Relaxed structures from a DFT study of these cases:
- RuO4 adsorbed on a full inhibitor layer of diethyl sulfide (bound by Et2S → C2H5S* + C2H5*; 2.5 per nm²) on bare Ru(0001)
- RuO4 adsorbed on a full inhibitor layer of diethyl sulfide (bound by Et2S → C2H5S* + C2H5*; 2.5 per nm²), less one molecule per cell, on bare Ru(0001)
- the reaction RuO4 → RuO3* + O* at a full inhibitor layer of diethyl sulfide (bound by Et2S → C2H5S* + C2H5*; 2.5 per nm²), less one molecule per cell, on bare Ru(0001)

They can include metastable forms and reference structures, such as a clean host or a free molecule. Learned potentials proposed many of the starting structures, and made any amorphous part.

A slab (C16H40O4Ru101S4), relaxed in r2SCAN+rVV10 with the first 50 atoms held:
165
Lattice="13.485 0 0 -6.7425 11.6784 0 0 0 25" pbc="T T F"
Ru 0 1.557 6
Ru 2.697 1.557 6
Ru 5.394 1.557 6
Ru 8.091 1.557 6
Ru 10.788 1.557 6
Ru -1.349 3.893 6
Ru 1.348 3.893 6
Ru 4.045 3.893 6
Ru 6.742 3.893 6
Ru 9.439 3.893 6
Ru -2.697 6.229 6
Ru 0 6.229 6
Ru 2.697 6.229 6
Ru 5.394 6.229 6
Ru 8.091 6.229 6
Ru -4.046 8.564 6
Ru -1.349 8.564 6
Ru 1.348 8.564 6
Ru 4.045 8.564 6
Ru 6.742 8.564 6
Ru -5.394 10.9 6
Ru -2.697 10.9 6
Ru 0 10.9 6
Ru 2.697 10.9 6
Ru 5.394 10.9 6
Ru 1.348 0.779 8.126
Ru 4.045 0.779 8.126
Ru 6.742 0.779 8.126
Ru 9.439 0.779 8.126
Ru 12.136 0.779 8.126
Ru 0 3.114 8.126
Ru 2.697 3.114 8.126
Ru 5.394 3.114 8.126
Ru 8.091 3.114 8.126
Ru 10.788 3.114 8.126
Ru -1.349 5.45 8.126
Ru 1.348 5.45 8.126
Ru 4.045 5.45 8.126
Ru 6.742 5.45 8.126
Ru 9.439 5.45 8.126
Ru -2.697 7.786 8.126
Ru 0 7.786 8.126
Ru 2.697 7.786 8.126
Ru 5.394 7.786 8.126
Ru 8.091 7.786 8.126
Ru -4.046 10.121 8.126
Ru -1.349 10.121 8.126
Ru 1.348 10.121 8.126
Ru 4.045 10.121 8.126
Ru 6.742 10.121 8.126
Ru 0.002 1.554 10.236
Ru 4.045 3.904 10.227
Ru 6.747 3.904 10.231
Ru 0 6.219 10.241
Ru 2.71 6.227 10.247
Ru -4.046 8.57 10.227
Ru 4.052 8.565 10.23
Ru -5.38 10.903 10.244
Ru -2.682 10.905 10.228
Ru 5.386 10.902 10.245
Ru 2.703 1.542 10.251
Ru 10.775 1.545 10.253
Ru 5.398 1.555 10.27
Ru 8.085 1.55 10.254
Ru -1.355 3.892 10.264
Ru 1.359 3.888 10.255
Ru 9.444 3.899 10.25
Ru -2.703 6.222 10.25
Ru 5.386 6.216 10.25
Ru 8.106 6.224 10.256
Ru -1.343 8.577 10.262
Ru 1.345 8.559 10.261
Ru 6.745 8.553 10.251
Ru -0.016 10.914 10.261
Ru 2.683 10.911 10.255
Ru 1.362 0.751 12.323
Ru 12.127 0.769 12.302
Ru 0.011 3.1 12.306
Ru 2.764 3.097 12.289
Ru 8.073 3.115 12.288
Ru 10.753 3.115 12.298
Ru -1.367 5.419 12.332
Ru 1.369 5.419 12.304
Ru 6.731 5.485 12.282
Ru -2.718 7.788 12.301
Ru 0 7.769 12.305
Ru 2.714 7.784 12.305
Ru 5.415 7.77 12.317
Ru 8.07 7.784 12.311
Ru 1.319 10.149 12.305
Ru 4.05 10.136 12.295
Ru 6.753 10.118 12.262
Ru -4.023 10.168 12.3
Ru 4.011 0.777 12.364
Ru 6.742 0.787 12.429
Ru 9.492 0.756 12.355
Ru 5.383 3.145 12.392
Ru 4.044 5.421 12.358
Ru 9.404 5.398 12.359
Ru -1.289 10.071 12.363
O 6.729 2.411 13.726
O 4.163 2.266 13.775
S 0.02 1.546 14.015
S 0.042 6.121 14.035
S -4.097 8.645 13.998
S 4.123 8.629 14.03
H 1.209 10.467 14.261
H 10.761 2.774 14.444
C -0.828 9.541 14.411
C 9.836 0.759 14.475
C 3.998 5.256 14.508
C 8.917 5.292 14.473
H 10.671 0.089 14.699
H 8.402 4.356 14.701
H 8.182 6.084 14.653
H -1.181 8.548 14.69
H 3.471 4.332 14.763
H 3.363 6.094 14.809
H -1.52 10.266 14.846
H 8.934 0.346 14.927
Ru 5.523 1.127 14.95
H 5.927 6.175 14.925
H 1.152 8.813 14.932
C 0.594 9.745 14.876
C 10.067 2.137 15.046
H 5.937 4.41 15.032
H 9.129 2.676 15.153
C 5.335 5.302 15.227
H -2.621 4.727 15.286
H -2.912 6.452 15.251
C 10.093 5.487 15.42
H 7.257 9.9 15.5
O 4.115 0.373 15.551
H -4.855 11.02 15.595
H 1.704 3.235 15.667
C 0.166 1.739 15.844
C 0.292 5.677 15.819
C 4.587 8.816 15.823
C -4.312 8.96 15.801
H 0.646 10.269 15.84
O 6.944 0.985 15.853
H 2.325 1.612 15.948
H -0.211 4.716 15.932
H 1.369 5.525 15.917
H 4.9 9.858 15.919
H 10.543 2.105 16.037
H 5.453 8.166 15.955
C -5.279 10.103 16.005
H -0.664 2.391 16.122
C 1.522 2.303 16.205
H 8.832 8.014 16.228
H -3.313 9.194 16.177
H -0.01 0.748 16.267
H 5.206 5.359 16.318
H 9.759 5.447 16.467
H 3.101 7.452 16.598
H 2.62 9.157 16.65
H -1.3 6.881 16.662
H 0.281 7.674 16.656
C -0.23 6.72 16.784
C 3.457 8.47 16.766
H -5.471 10.243 17.073
H 1.565 2.509 17.279
H -0.055 6.379 17.808
H 3.812 8.538 17.798

A slab (C16H40Ru100S4), relaxed in r2SCAN+rVV10 with the first 50 atoms held:
160
Lattice="13.485 0 0 -6.7425 11.6784 0 0 0 25" pbc="T T F"
Ru 0 1.557 6
Ru 2.697 1.557 6
Ru 5.394 1.557 6
Ru 8.091 1.557 6
Ru 10.788 1.557 6
Ru -1.349 3.893 6
Ru 1.348 3.893 6
Ru 4.045 3.893 6
Ru 6.742 3.893 6
Ru 9.439 3.893 6
Ru -2.697 6.229 6
Ru 0 6.229 6
Ru 2.697 6.229 6
Ru 5.394 6.229 6
Ru 8.091 6.229 6
Ru -4.046 8.564 6
Ru -1.349 8.564 6
Ru 1.348 8.564 6
Ru 4.045 8.564 6
Ru 6.742 8.564 6
Ru -5.394 10.9 6
Ru -2.697 10.9 6
Ru 0 10.9 6
Ru 2.697 10.9 6
Ru 5.394 10.9 6
Ru 1.348 0.779 8.126
Ru 4.045 0.779 8.126
Ru 6.742 0.779 8.126
Ru 9.439 0.779 8.126
Ru 12.136 0.779 8.126
Ru 0 3.114 8.126
Ru 2.697 3.114 8.126
Ru 5.394 3.114 8.126
Ru 8.091 3.114 8.126
Ru 10.788 3.114 8.126
Ru -1.349 5.45 8.126
Ru 1.348 5.45 8.126
Ru 4.045 5.45 8.126
Ru 6.742 5.45 8.126
Ru 9.439 5.45 8.126
Ru -2.697 7.786 8.126
Ru 0 7.786 8.126
Ru 2.697 7.786 8.126
Ru 5.394 7.786 8.126
Ru 8.091 7.786 8.126
Ru -4.046 10.121 8.126
Ru -1.349 10.121 8.126
Ru 1.348 10.121 8.126
Ru 4.045 10.121 8.126
Ru 6.742 10.121 8.126
Ru 0.004 1.557 10.232
Ru 1.35 3.888 10.236
Ru 4.05 3.914 10.242
Ru 6.729 3.896 10.247
Ru 9.443 3.902 10.244
Ru -2.685 6.231 10.234
Ru -0.007 6.229 10.2
Ru 2.706 6.236 10.24
Ru 5.393 6.234 10.243
Ru -4.044 8.567 10.231
Ru 4.053 8.565 10.237
Ru 0.007 10.92 10.245
Ru 8.093 1.548 10.257
Ru 10.774 1.541 10.26
Ru 2.707 1.557 10.255
Ru 5.397 1.558 10.256
Ru -1.363 3.906 10.273
Ru 8.104 6.232 10.25
Ru 1.32 8.549 10.288
Ru -1.329 8.551 10.27
Ru 6.744 8.556 10.251
Ru -5.383 10.909 10.253
Ru -2.699 10.916 10.25
Ru 2.698 10.899 10.253
Ru 5.382 10.901 10.26
Ru 1.406 0.769 12.336
Ru 4.059 0.784 12.295
Ru 6.727 0.804 12.287
Ru 12.143 0.76 12.311
Ru 0.002 3.126 12.301
Ru 5.389 3.077 12.294
Ru 8.067 3.13 12.273
Ru 10.777 3.096 12.308
Ru 2.748 3.151 12.312
Ru 9.384 5.387 12.336
Ru 1.335 5.46 12.263
Ru 6.756 5.478 12.289
Ru -2.733 7.774 12.305
Ru 2.707 7.773 12.321
Ru 5.391 7.78 12.323
Ru 8.065 7.788 12.327
Ru 4.056 10.146 12.333
Ru 6.745 10.118 12.265
Ru -4.038 10.171 12.33
Ru -1.323 10.153 12.301
Ru 1.346 10.175 12.293
Ru 9.453 0.824 12.373
Ru -1.409 5.437 12.351
Ru 4.025 5.38 12.351
Ru -0.027 7.908 12.567
S 0.052 1.58 13.992
S 0.037 6.077 13.989
S 4.066 8.539 14.044
S -4.055 8.599 14.011
C 8.223 4.761 14.074
H 2.793 3.558 14.237
H 7.896 3.69 14.22
C 3.599 4.374 14.229
H 7.24 5.321 14.226
C -0.502 9.215 14.237
H -1.242 10.115 14.151
C 9.807 1.636 14.338
H 10.491 2.542 14.328
H 1.375 10.411 14.384
H 5.391 3.095 14.522
H 8.859 2.031 14.713
H 3.071 5.173 14.765
H -1.105 8.571 14.88
C 0.697 9.762 14.991
H 11.273 0.177 15.063
C 4.763 3.839 15.056
H 9.954 4.449 15.337
C 9.072 5.09 15.309
H 9.42 6.122 15.275
C 10.353 0.666 15.385
H 5.431 4.649 15.358
H 1.321 8.953 15.368
H 2.877 11.557 15.568
C 0.319 1.662 15.816
C 0.338 5.864 15.796
H 4.833 7.098 15.772
C 4.632 8.172 15.771
H 5.582 8.7 15.849
H 0.398 10.414 15.824
H 1.159 2.349 15.947
H 0.536 4.794 15.892
C -3.876 8.732 15.856
H -5.263 11.538 15.856
H 4.421 3.312 15.956
H 1.262 6.409 16.005
H -3.442 9.718 16.031
H -3.149 7.97 16.138
H -0.586 2.107 16.237
H 8.506 4.94 16.238
H 7.572 9.302 16.224
H 6.504 11.299 16.2
H 10.539 1.173 16.343
H -1.756 5.867 16.309
H 7.857 7.564 16.322
C 0.612 0.285 16.365
C 8.28 8.543 16.551
C -0.822 6.308 16.663
H -0.927 7.393 16.658
H 2.73 8.015 16.791
H 3.411 9.647 16.778
C 3.657 8.586 16.85
H 0.814 0.328 17.438
H 8.401 8.627 17.635
H -0.662 5.99 17.697
H 4.098 8.405 17.834

A slab (C16H40Ru100S4), relaxed in r2SCAN+rVV10 with the first 50 atoms held:
160
Lattice="13.485 0 0 -6.7425 11.6784 0 0 0 25" pbc="T T F"
Ru 0 1.557 6
Ru 2.697 1.557 6
Ru 5.394 1.557 6
Ru 8.091 1.557 6
Ru 10.788 1.557 6
Ru -1.349 3.893 6
Ru 1.348 3.893 6
Ru 4.045 3.893 6
Ru 6.742 3.893 6
Ru 9.439 3.893 6
Ru -2.697 6.229 6
Ru 0 6.229 6
Ru 2.697 6.229 6
Ru 5.394 6.229 6
Ru 8.091 6.229 6
Ru -4.046 8.564 6
Ru -1.349 8.564 6
Ru 1.348 8.564 6
Ru 4.045 8.564 6
Ru 6.742 8.564 6
Ru -5.394 10.9 6
Ru -2.697 10.9 6
Ru 0 10.9 6
Ru 2.697 10.9 6
Ru 5.394 10.9 6
Ru 1.348 0.779 8.126
Ru 4.045 0.779 8.126
Ru 6.742 0.779 8.126
Ru 9.439 0.779 8.126
Ru 12.136 0.779 8.126
Ru 0 3.114 8.126
Ru 2.697 3.114 8.126
Ru 5.394 3.114 8.126
Ru 8.091 3.114 8.126
Ru 10.788 3.114 8.126
Ru -1.349 5.45 8.126
Ru 1.348 5.45 8.126
Ru 4.045 5.45 8.126
Ru 6.742 5.45 8.126
Ru 9.439 5.45 8.126
Ru -2.697 7.786 8.126
Ru 0 7.786 8.126
Ru 2.697 7.786 8.126
Ru 5.394 7.786 8.126
Ru 8.091 7.786 8.126
Ru -4.046 10.121 8.126
Ru -1.349 10.121 8.126
Ru 1.348 10.121 8.126
Ru 4.045 10.121 8.126
Ru 6.742 10.121 8.126
Ru 0.001 1.552 10.232
Ru 5.395 1.577 10.239
Ru 10.783 1.557 10.237
Ru 6.727 3.882 10.239
Ru -2.695 6.231 10.242
Ru 0.002 6.23 10.221
Ru 8.1 6.229 10.248
Ru -4.046 8.563 10.241
Ru -1.351 8.559 10.244
Ru 4.047 8.562 10.234
Ru -2.695 10.889 10.247
Ru -0.008 10.895 10.249
Ru 5.384 10.91 10.248
Ru 2.691 1.557 10.261
Ru 8.096 1.555 10.268
Ru -1.358 3.902 10.251
Ru 1.349 3.898 10.255
Ru 4.056 3.881 10.254
Ru 9.442 3.896 10.255
Ru 2.69 6.224 10.262
Ru 5.393 6.226 10.265
Ru 6.74 8.548 10.255
Ru 1.333 8.568 10.277
Ru -5.385 10.907 10.255
Ru 2.701 10.921 10.253
Ru 1.364 0.766 12.343
Ru 4.037 0.758 12.288
Ru 6.717 0.782 12.279
Ru 12.096 0.762 12.328
Ru -0.012 3.11 12.308
Ru 2.699 3.135 12.281
Ru 8.104 3.121 12.297
Ru 10.77 3.117 12.287
Ru -1.401 5.417 12.343
Ru 1.359 5.43 12.338
Ru 4.02 5.413 12.302
Ru 9.402 5.376 12.333
Ru 6.771 5.454 12.289
Ru -2.707 7.789 12.322
Ru 2.685 7.783 12.308
Ru 5.423 7.764 12.332
Ru 8.068 7.784 12.325
Ru -4.054 10.136 12.323
Ru 1.347 10.141 12.302
Ru 4.059 10.123 12.304
Ru 6.742 10.12 12.26
Ru -1.314 10.195 12.336
Ru 9.422 0.748 12.369
Ru 5.345 3.153 12.361
Ru -0.017 7.836 12.352
S -0.019 1.57 14.007
S -0.015 6.229 13.986
S 4.03 8.541 14
S -4.113 8.598 14.031
C 8.272 4.682 14.063
C -1.317 11.536 14.059
H 4.487 0.484 14.225
H 6.243 0.642 14.187
H 8.025 3.572 14.195
H 7.263 5.17 14.24
C 9.115 0.057 14.388
H 3.682 5.195 14.422
H 1.672 10.861 14.439
C 4.955 3.381 14.473
H 4.183 2.644 14.725
H 3.344 11.315 14.67
H 5.874 3.051 14.975
C 4.525 4.744 15.004
H 5.334 5.477 15.023
H 7.737 1.547 15.234
H 10.056 4.479 15.278
C 9.109 5.022 15.302
H 9.345 6.087 15.321
H -2.013 9.929 15.331
H -0.265 10.105 15.307
C -1.205 10.66 15.311
C 8.706 1.085 15.437
H -5.843 10.5 15.408
H 9.441 1.894 15.475
H 1.649 3.425 15.503
C 0.146 1.91 15.815
C 0.052 6.21 15.827
C 3.908 8.602 15.837
C -4.492 8.878 15.832
H -4.207 11.014 15.789
H 2.298 1.824 15.85
H 4.109 4.678 16.022
H 2.973 9.128 16.044
C -4.983 10.291 16.048
H 5.194 10.318 16.041
C 1.499 2.523 16.103
H -0.685 2.578 16.054
H 0.117 5.157 16.107
H -2.07 6.382 16.121
H 0.993 6.704 16.083
H -1.222 7.928 16.058
H 8.246 8.125 16.091
H 8.578 4.766 16.228
H 3.82 7.563 16.163
H 6.028 8.766 16.153
H -1.251 11.261 16.229
H -0.002 0.957 16.327
H 8.654 0.635 16.439
C -1.158 6.9 16.416
H -3.573 8.663 16.381
C 5.115 9.298 16.424
H -5.273 10.438 17.093
H 1.586 2.783 17.162
H -1.097 6.911 17.508
H 5.044 9.339 17.515

A slab (C16H40Ru100S4), relaxed in r2SCAN+rVV10 with the first 50 atoms held:
160
Lattice="13.485 0 0 -6.7425 11.6784 0 0 0 25" pbc="T T F"
Ru 0 1.557 6
Ru 2.697 1.557 6
Ru 5.394 1.557 6
Ru 8.091 1.557 6
Ru 10.788 1.557 6
Ru -1.349 3.893 6
Ru 1.348 3.893 6
Ru 4.045 3.893 6
Ru 6.742 3.893 6
Ru 9.439 3.893 6
Ru -2.697 6.229 6
Ru 0 6.229 6
Ru 2.697 6.229 6
Ru 5.394 6.229 6
Ru 8.091 6.229 6
Ru -4.046 8.564 6
Ru -1.349 8.564 6
Ru 1.348 8.564 6
Ru 4.045 8.564 6
Ru 6.742 8.564 6
Ru -5.394 10.9 6
Ru -2.697 10.9 6
Ru 0 10.9 6
Ru 2.697 10.9 6
Ru 5.394 10.9 6
Ru 1.348 0.779 8.126
Ru 4.045 0.779 8.126
Ru 6.742 0.779 8.126
Ru 9.439 0.779 8.126
Ru 12.136 0.779 8.126
Ru 0 3.114 8.126
Ru 2.697 3.114 8.126
Ru 5.394 3.114 8.126
Ru 8.091 3.114 8.126
Ru 10.788 3.114 8.126
Ru -1.349 5.45 8.126
Ru 1.348 5.45 8.126
Ru 4.045 5.45 8.126
Ru 6.742 5.45 8.126
Ru 9.439 5.45 8.126
Ru -2.697 7.786 8.126
Ru 0 7.786 8.126
Ru 2.697 7.786 8.126
Ru 5.394 7.786 8.126
Ru 8.091 7.786 8.126
Ru -4.046 10.121 8.126
Ru -1.349 10.121 8.126
Ru 1.348 10.121 8.126
Ru 4.045 10.121 8.126
Ru 6.742 10.121 8.126
Ru 10.774 1.553 10.23
Ru 1.35 3.891 10.237
Ru -2.682 6.231 10.247
Ru -0.002 6.225 10.211
Ru 8.103 6.222 10.245
Ru -4.04 8.568 10.228
Ru 4.051 8.564 10.229
Ru 6.739 8.558 10.238
Ru -5.382 10.9 10.236
Ru -2.696 10.917 10.243
Ru 0.003 10.918 10.243
Ru 2.688 10.912 10.249
Ru 5.398 10.908 10.249
Ru 2.699 1.548 10.262
Ru 0.007 1.559 10.255
Ru 5.396 1.563 10.26
Ru 8.084 1.553 10.253
Ru -1.354 3.901 10.267
Ru 4.052 3.905 10.255
Ru 6.732 3.896 10.251
Ru 9.447 3.904 10.253
Ru 2.71 6.233 10.26
Ru 5.395 6.222 10.252
Ru -1.33 8.551 10.275
Ru 1.325 8.552 10.287
Ru 1.342 0.777 12.345
Ru 4.069 0.794 12.291
Ru 6.73 0.81 12.294
Ru 9.471 0.797 12.349
Ru 12.099 0.767 12.292
Ru 0.042 3.081 12.338
Ru 2.724 3.111 12.273
Ru 5.389 3.083 12.303
Ru 8.07 3.101 12.286
Ru 10.781 3.106 12.303
Ru -1.4 5.423 12.343
Ru 1.366 5.44 12.289
Ru 9.387 5.403 12.347
Ru 6.782 5.47 12.312
Ru -2.734 7.779 12.319
Ru 2.715 7.785 12.322
Ru 5.403 7.791 12.311
Ru 8.071 7.809 12.29
Ru 4.06 10.139 12.305
Ru 6.747 10.142 12.262
Ru -4.042 10.175 12.317
Ru -1.321 10.151 12.303
Ru 1.347 10.183 12.292
Ru 4.049 5.403 12.367
Ru -0.025 7.911 12.548
S 0.02 6.103 13.975
S -4.155 8.645 14.022
S 4.141 8.633 14.039
C 10.622 1.405 14.07
H 11.682 1.001 14.19
H 10.79 2.521 14.235
C 8.285 5.218 14.208
H 7.203 5.588 14.235
C -0.5 9.188 14.234
H -1.23 10.098 14.154
S 0.661 1.849 14.306
H 1.38 10.365 14.412
H 7.993 3.029 14.471
C 3.82 5.173 14.506
H 2.917 2.721 14.666
H 2.813 4.778 14.67
H 8.781 6.038 14.741
H 5.125 3.425 14.832
H 3.783 6.206 14.861
H -1.121 8.546 14.865
C 8.362 3.929 15.01
C 0.698 9.712 15.007
H 2.99 0.339 15.273
C 9.935 0.882 15.34
C 2.139 2.308 15.315
H 9.392 3.723 15.299
C 4.84 4.379 15.307
H 3.242 11.471 15.345
H 8.883 1.167 15.381
H 5.762 4.946 15.443
H 1.313 8.889 15.371
C -0.054 6.043 15.818
H 5.429 7.711 15.822
C 4.834 8.625 15.767
C -4.595 8.895 15.806
H 5.504 9.487 15.792
H -5.269 9.754 15.8
H -0.823 4.025 15.872
H 7.746 3.966 15.918
H -2.066 5.276 15.881
H 0.397 10.348 15.851
C 2.672 1.077 16.018
H 1.822 3.087 16.014
H 0.963 5.803 16.138
H 8.334 8.004 16.106
H 10.432 1.256 16.245
H -0.302 7.053 16.154
H 4.462 4.122 16.308
C -1.075 5.014 16.26
H -2.795 9.982 16.3
H 3.535 1.337 16.639
H 1.909 0.619 16.652
H -2.717 8.249 16.652
C -3.368 9.126 16.661
H 3.089 7.824 16.75
C 3.764 8.678 16.835
H 3.173 9.592 16.765
H -1.115 4.966 17.352
H -3.66 9.322 17.696
H 4.226 8.648 17.825

A slab (C16H40O4Ru101S4), relaxed in r2SCAN+rVV10 with the first 50 atoms held:
165
Lattice="13.485 0 0 -6.7425 11.6784 0 0 0 25" pbc="T T F"
Ru 0 1.557 6
Ru 2.697 1.557 6
Ru 5.394 1.557 6
Ru 8.091 1.557 6
Ru 10.788 1.557 6
Ru -1.349 3.893 6
Ru 1.348 3.893 6
Ru 4.045 3.893 6
Ru 6.742 3.893 6
Ru 9.439 3.893 6
Ru -2.697 6.229 6
Ru 0 6.229 6
Ru 2.697 6.229 6
Ru 5.394 6.229 6
Ru 8.091 6.229 6
Ru -4.046 8.564 6
Ru -1.349 8.564 6
Ru 1.348 8.564 6
Ru 4.045 8.564 6
Ru 6.742 8.564 6
Ru -5.394 10.9 6
Ru -2.697 10.9 6
Ru 0 10.9 6
Ru 2.697 10.9 6
Ru 5.394 10.9 6
Ru 1.348 0.779 8.126
Ru 4.045 0.779 8.126
Ru 6.742 0.779 8.126
Ru 9.439 0.779 8.126
Ru 12.136 0.779 8.126
Ru 0 3.114 8.126
Ru 2.697 3.114 8.126
Ru 5.394 3.114 8.126
Ru 8.091 3.114 8.126
Ru 10.788 3.114 8.126
Ru -1.349 5.45 8.126
Ru 1.348 5.45 8.126
Ru 4.045 5.45 8.126
Ru 6.742 5.45 8.126
Ru 9.439 5.45 8.126
Ru -2.697 7.786 8.126
Ru 0 7.786 8.126
Ru 2.697 7.786 8.126
Ru 5.394 7.786 8.126
Ru 8.091 7.786 8.126
Ru -4.046 10.121 8.126
Ru -1.349 10.121 8.126
Ru 1.348 10.121 8.126
Ru 4.045 10.121 8.126
Ru 6.742 10.121 8.126
Ru 0.003 1.553 10.244
Ru 5.389 1.558 10.245
Ru 8.103 1.56 10.231
Ru 1.353 3.896 10.248
Ru 4.056 3.906 10.248
Ru 6.747 3.91 10.226
Ru -2.71 6.234 10.245
Ru -0.002 6.229 10.227
Ru 2.707 6.23 10.24
Ru 5.41 6.224 10.238
Ru 8.088 6.217 10.249
Ru -4.052 8.573 10.234
Ru 4.054 8.572 10.242
Ru 6.745 8.553 10.242
Ru -5.379 10.91 10.243
Ru -2.685 10.914 10.237
Ru 0.005 10.886 10.207
Ru 2.705 1.541 10.27
Ru 10.768 1.537 10.286
Ru -1.353 3.892 10.251
Ru 9.433 3.892 10.251
Ru -1.354 8.575 10.253
Ru 1.352 8.566 10.258
Ru 2.698 10.933 10.295
Ru 5.382 10.908 10.257
Ru 6.746 0.727 12.289
Ru 1.365 0.764 12.331
Ru 12.155 0.768 12.328
Ru 0.011 3.119 12.309
Ru 2.729 3.146 12.284
Ru 8.2 3.078 12.349
Ru 10.781 3.154 12.292
Ru -1.371 5.432 12.296
Ru 3.997 5.414 12.332
Ru 1.333 5.46 12.29
Ru 6.748 5.471 12.339
Ru 5.437 7.732 12.317
Ru -2.717 7.804 12.292
Ru -0.002 7.806 12.294
Ru 2.712 7.774 12.3
Ru 8.066 7.777 12.31
Ru -1.307 10.11 12.334
Ru 1.311 10.133 12.311
Ru 4.063 10.114 12.324
Ru 6.759 10.113 12.257
Ru -4.042 10.168 12.307
Ru 4.083 0.809 12.377
Ru 5.307 3.083 12.355
Ru 9.481 5.448 12.35
Ru 9.536 0.757 12.709
O 6.755 3.82 13.603
S 0.068 1.579 14.04
O 4.751 1.939 13.975
O 8.651 2.042 13.99
S -0.048 6.195 14.008
S 4.115 8.483 14.02
S -4.298 8.739 14.079
H 1.082 10.465 14.288
H 2.97 3.893 14.428
C 3.495 4.872 14.361
Ru 6.714 1.816 14.451
C 9.535 5.482 14.51
C -1.059 9.962 14.461
H 4.469 11.227 14.533
H 2.734 5.614 14.62
C 10.232 0.014 14.674
H -3.443 6.422 14.733
H -2.333 4.05 14.81
H 8.489 5.596 14.818
H -1.648 9.112 14.808
H -1.508 10.878 14.848
H 0.742 8.804 14.875
C 0.379 9.83 14.899
H 2.799 10.895 14.947
H 5.315 5.7 15.238
H 9.553 3.458 15.259
C 10.186 4.338 15.256
H 7.419 9.719 15.346
H 5.183 3.954 15.389
C 4.61 4.88 15.4
H 2.54 1.752 15.61
H 10.958 1.856 15.575
C -5.119 9.267 15.654
C 10.337 0.997 15.824
C -0.016 5.821 15.818
C 4.457 8.551 15.842
H -3.985 11.092 15.797
O 6.698 0.91 15.877
C 0.399 1.515 15.86
H -0.348 4.782 15.882
H 0.558 10.263 15.892
H 1.685 3.236 16.038
H 5.304 7.881 15.991
H 4.768 9.581 16.034
H 0.372 0.45 16.104
H 9.365 1.365 16.15
H 1.034 5.876 16.114
C 1.722 2.159 16.208
H -1.919 6.754 16.239
H 8.162 8.345 16.203
H -0.451 2.005 16.337
H 10.392 4.602 16.304
H 4.189 4.99 16.409
H 2.924 7.147 16.403
C -4.229 10.225 16.415
H 2.422 8.842 16.506
C -0.895 6.762 16.615
H -0.522 7.785 16.57
H 10.799 0.49 16.683
C 3.252 8.154 16.664
H -3.291 9.749 16.704
H 1.949 1.987 17.264
H -4.731 10.571 17.324
H -0.913 6.448 17.661
H 3.508 8.164 17.726
